Simulation summary

compound; space group; case; functional; remark; hole mass (harmonic mean over directions) [m_e]
ordered ZnSe0.5S0.5; P3m1; 2 + 2 superlattice; DFT (r2SCAN); -; 0.385
ZnCd2SeSTe; Pmn2_1; 2 + 2 superlattice; DFT (PBEsol); doubtful; 0.135